O vacancy holding one H in amorphous In-La oxide (In:La = 5:1) by HSE (remark: a learned potential made the glass; not checked against measurements; the RPA puts such levels lower in energy; some of its traps are shallow in r2SCAN, and may ionise in a larger cell) -> standard deviation over sites of the transition level (+1/-1) 0.37 eV, standard deviation over sites of the transition level (+1/-1, after any downhill hop at each charge) 0.25 eV
reaction RuCp2* → Ru(cyclo[CCHCHCHCH])(Cp)* + H* on Ru(10-15) precovered with 8.9 O per nm², supercell area of 1.69 nm² by harmonic transition-state theory on optB88-vdW//rev-vdW-DF2 (remark: the same calculation in rev-vdW-DF2 missed its lab check on clean surfaces' barriers; the layer rearranges into a higher form than its reference, and a lower one may exist; an adsorbate's ring lies on the surface, and has nearly left its metal; the layer has a lower arrangement that the search missed; the search may have missed a lower arrangement of the layer; may be too fast, as any rise to the separated fragments isn't counted) -> log10 of the forward rate constant in s⁻¹ (200 °C) 6.1, log10 of the forward rate constant in s⁻¹ (300 °C) 7.5, log10 of the forward rate constant in s⁻¹ (400 °C) 8.5
reaction Ni(tmeda)Cl2* + Al(C2H5)3* → Ni(tmeda)Cl* + Al(C2H5)3Cl* on Al-terminated NiAl(100), tmeda: tetramethylethylenediamine by harmonic transition-state theory on optB88-vdW//rev-vdW-DF2 (remark: the same calculation in rev-vdW-DF2 missed its lab check on barriers; the barrier may be far too high, as the path may not begin at the reactant's lowest pose) -> log10 of the forward rate constant in s⁻¹ (200 °C, per site at unit coverages) 6.3, log10 of the forward rate constant in s⁻¹ (300 °C, per site at unit coverages) 7.5, log10 of the forward rate constant in s⁻¹ (400 °C, per site at unit coverages) 8.3, log10 of the backward rate constant in s⁻¹ (300 °C, per site at unit coverages) 5.1
Ca atom inserted into amorphous ZrO2, net charge +2, Fermi energy at midgap, cell average over ground-state sites by r²SCAN (remark: not checked against measurements; a learned potential made the glass) -> solution energy (against bulk Ca) -4.79 eV, solution energy (against a free Ca atom) -6.89 eV
S substituted for the threefold-coordinated N of a dangling bond backed by three Ga, near the interface of SiO2 with the polar faces of Al0.25Ga0.75N, depth 1.1 Å in the Al0.25Ga0.75N, N-polar (000-1) face against SiO2, interface 2 by r²SCAN (remark: one site in one model; a metastable level in HSE06; the carrier is trapped on other atoms nearby; the same calculation in HSE06 missed its lab check) -> transition level above valence band of Al0.25Ga0.75N (+1/0) 0.14 eV
rearranged form of bare monoclinic HfO2(001), then modified (added HCl: 5.7 per nm²), recoil ejection of HfCl2 from the surface, 10.75 eV recoil along the outward surface normal applied to HfCl2 as a unit, bridging ligands included, 5 Hf-O and 1 Cl-Hf surface bonds, Hf 2.20 Å beneath the topmost atom, 1.06 nm² supercell, T = 0 K, single MD trajectory by r²SCAN molecular dynamics (remark: may be off, as the trajectory didn't conserve energy well) -> gain in potential energy (at 317.39 fs) 7.58 eV, gain in potential energy (at 498.89 fs) 7.22 eV, gain in potential energy (at 601.79 fs) 7.23 eV
Al_Co at the Si-terminated CoSi2(111)/Si-terminated 3C-SiC(111) coincidence interface, solute coverage 1 atom per 1.10 nm², 9:13 coincidence cell, 13.9° rotation, SiC strained 1.5% and 1.5% by r²SCAN (remark: this method missed its lab check; an idealized interface, with no sites tried inside the SiC) -> Rice-Wang change in the work of separation per solute atom (negative if embrittling) (solute on the CoSi2 fracture surface) -1.11 eV, change in the work of separation per area (solute on the CoSi2 fracture surface) -0.16 J/m²
low-density amorphous InGaZnO4 (mass density 5.24 g/cm³) containing an H_i defect, S1 (168-atom structural model) by HISS + transition-state theory with r²SCAN prefactors (remark: a learned potential made the glass; the activation energy is too high, to judge by measurements) -> log10 of the diffusivity's Arrhenius prefactor in cm²/s (charge +1, 100 to 400 °C) -0.6